Simulation summary

compound & space group & system & functional & remark & result \\
\hline
(111)-oriented copper with 13.7 × 10¹⁴ nitrogen atoms/cm² added to its bare surface & - & recoil ejection of N from the surface, individual trajectory of nitrogen recoiling perpendicularly outward from the very top of the slab, initial kinetic energy 6.271 eV, 4 N–Cu bonds to the surface, 0 K, 0.66 nm² cell & r2SCAN molecular dynamics & may be off, as the trajectory didn't conserve energy well & normal kinetic energy of the N atom at 93.74 fs 0.31 eV \\
TaF adsorbed on Al-terminated Al3Ta(110) precovered with 9.3 C per nm² & - & 1.4 nm² cell & rev-vdW-DF2 & the surface itself rearranges; the layer rearranges into a lower form than its reference; an adsorbed state may be short-lived; the layer has a lower arrangement that the search missed; the search may have missed a lower arrangement of the layer; may include a further rebuilding of the surface & minimum adsorbate–surface Ta–Al distance 2.82 Å; shortest Ta(adsorbate)–Ta(surface) bond length 2.90 Å; r(Ta–F) within the adsorbate 1.91 Å \\
In-adatom-stabilized clean InN(0001)-(2×2) surface & - & reaction Al(CH3)3(g) → Al(CH3)2* + CH3* (dissociative adsorption; Al(CH3)2 goes to the In rest atom and CH3 to the In adatom) at an adatom and the nearest rest atom (bare In and bare In), A = 1.30 nm² per surface cell & rev-vdW-DF2//r2SCAN+rVV10 & not checked against measurements; its electronic state is in doubt & reactant adsorption energy (negative if bound) -0.91 eV; energy of reaction, from isolated reactants to product -0.60 eV \\
pristine monoclinic ZrO2(-111) & - & Al atom (bonded to 3 C, and to O of the surface) of intact adsorbed AlEt3, adsorbed at an areal density of 0.75/nm² & r2SCAN on r2SCAN+rVV10 geometries & - & ground-state Bader charge of Al 2.33 e; Bader charge on Al in the core-hole state, including the charge of the hole 2.43 e; Bader electrons gained by the adsorbate upon core-hole creation (overestimates the charge transfer) 0.21 \\
clean Si(001)-2×1 & - & band of the Ge-Si stretch of SiH2 bonded to Cl and Ge (one mode per cell) at the reacting site after the step SiH3Cl(g) → SiH2Cl* + H* (at neighbouring atoms of two dimers in one row (bare Si and bare Ge)), 2.4 nm² cell & DFT-PBEsol & the product may have lower forms & harmonic normal-mode frequency 344 cm⁻¹ \\
alpha-Al2O3 & R-3c & complex formed by C at the O position and Ge at the Al position (CO–GeAl), charge +1, spin 1, about C1 symmetry, nucleus: Al with 5 O at 1.79 to 1.99 Å and 1 C at 2.19 Å, 2.19 Å from the atom with the most spin & PBEsol on HSE06 geometries & - & integrated spin magnetization in the atom's Voronoi volume 0.063 electrons \\
O vacancy near the interface of ZrO2 on SiO2 on Si(001) & - & 2.3 Å into amorphous SiO2 from interface 3 (second SiO2/ZrO2 interface), site bonded to 2 Si & HISS & one site in one model; a metastable level in HSE06; includes a wider rearrangement of the stack; not converged with the cell's size; the same calculation in HSE06 missed its lab check & trap energy ET − EV for the +2/+1 transition, referenced to the Si valence band 1.18 eV \\
non-crystalline In-Ga oxide of metal composition In:Ga = 1:2 & - & O atom (bonded to 1 In and 2 Ga; 3.92 Å from the defect) at an O vacancy holding two H (charge 0; as two H on metals; the missing O was bonded to 2 In and 1 Ga; nearest metals Ga at 1.9 Å, Ga at 2.7 Å, In at 2.9 Å, Ga at 3.2 Å and In at 3.3 Å) & DFT-r2SCAN & not checked against measurements; a learned potential made the glass; with the core hole its sign may differ & O 1s XPS binding energy shift (initial-state approximation) referenced to the mean of all O sites in the defect-free film 0.17 eV; O 1s binding energy shift in the initial-state approximation, relative to the same atom without the defect -0.17 eV \\
gaseous BBr3 & - & name: boron tribromide & binary-encounter-Bethe (BEB) theory on G0W0 levels//ωB97X-D3(BJ) & not checked against measurements & total ionization cross section at an incident electron energy of 12 eV 0.513 Å²; total ionization cross section at an incident electron energy of 15 eV 2.73 Å²; total ionization cross section at an incident electron energy of 20 eV 6.43 Å²; total ionization cross section at an incident electron energy of 30 eV 10.9 Å²; total ionization cross section at an incident electron energy of 50 eV 13.9 Å²; total ionization cross section at an incident electron energy of 70 eV 14.1 Å² \\
non-crystalline In-Zn oxide of metal composition In:Zn = 1:5 & - & random O atom, defect-free & r2SCAN with a full core hole & such values missed their lab check; a learned potential made the glass & ⟨E_onset⟩ of the O K edge (mean of 48 sites, σ_abs = 0.25 Mb, broadening 1 eV, aligned to exp. ZnO peak) 531.84 eV; O K-edge XANES onset energy (minimum across 48 sites, 0.25 Mb cross-section criterion, 1 eV broadening, energy scale aligned with the measured ZnO peak) 531.17 eV; highest site-resolved O K-edge NEXAFS onset (48 sites, threshold of 0.25 Mb, spectra broadened by 1 eV and calibrated to the experimental peak of ZnO) 532.51 eV; spread (1 s.d.) of the X-ray absorption onset at the oxygen K edge among 48 sites 0.32 eV; photon energy at which the O K-edge cross-section first reaches 0.25 Mb, averaged over the 6 sites bonded to 2 In and 2 Zn (1 eV broadening, calibrated to the measured ZnO peak) 531.68 eV; photon energy at which the O K-edge cross-section first reaches 0.25 Mb, averaged over the 4 sites bonded to 1 In and 2 Zn (1 eV broadening, calibrated to the measured ZnO peak) 531.36 eV \\
YAG (Y3Al5O12) & Ia-3d & Ir at the Al position (IrAl), site 16a, first coordination shell 6 × O, average site–O distance 1.92 Å & r2SCAN with HSE06 band edges & spin-orbit coupling matters here, and is left out; less sure for a partly filled d or f shell; the host's gap may be too narrow & (2+/+) charge transition level above the VBM 1.61 eV; (2+/+) charge transition level below the CBM 4.64 eV; (+/0) charge transition level above the VBM 2.71 eV; (+/0) charge transition level below the CBM 3.55 eV \\
aqueous H2SO5 oxidation of the Si-C bond in a Si(OSiH3)2(OH)-CH3 cluster representing low-k SiCOH & - & nonconcerted oxidation, 3 additional explicit H₂O, 1 M preformed etchant complex & PBE0-D3(BJ)/SMD//B3LYP-D4 & this method missed its lab check; the change with temperature is unreliable; B3LYP-D4 and ωB97M-V disagree, so the saddle may be misplaced & per-bond log10 TST rate (rate in s⁻¹) for 1 M preassociated etchant at T = 80 °C -10.8; per-bond log10 TST rate (rate in s⁻¹) for 1 M preassociated etchant at T = 130 °C -9.2 \\
substitutional Pd on one Si site 4.2 Å below the Si-terminated TaSi2(10-12) surface & - & - & RPBE on rescaled rev-vdW-DF2 geometries & the same calculation in rev-vdW-DF2 missed its lab check on pure metals & substitutional energy of Pd at the Si site (μ_Pd and μ_Si from the pure solids) 1.19 eV \\
amorphous In2O3 & - & In atom (bonded to 4 O; 3.99 Å from the defect) at an O vacancy (charge +2; the missing O was bonded to 3 In; nearest metals In at 2.3 Å, In at 2.4 Å, In at 3.3 Å, In at 3.4 Å and In at 4.0 Å) & DFT-r2SCAN & such values missed their lab check, which had only other elements; a learned potential made the glass; includes a lasting rearrangement of the glass & QCC C_Q for In-115 264 MHz; quadrupolar asymmetry parameter ηQ 0.83 \\
α-cristobalite SiO2(101) with 4.9 single silanols per nm² & - & C atom (in a molecule with no bond to the surface; bonded to 3 H and C; one of 6 alike) of intact adsorbed Mo(NtBu)2(NMe2)2, coverage 0.61 per nm² & r2SCAN ΔSCF on r2SCAN+rVV10 geometries & its lab check passed, but had no case like this & EB(C 1s) (adsorbate-free surface E_vac = 0, calibrated to one experimental line) 290.47 eV \\
the reaction EtCpH* → (EtCp)* + H* on Al-terminated NiAl(100) & - & EtCpH: 1-ethylcyclopentadiene & RPBE//rev-vdW-DF2 & - & transition-state energy relative to the adsorbed reactant 0.81 eV; transition-state energy relative to the gas-phase reactant -0.49 eV \\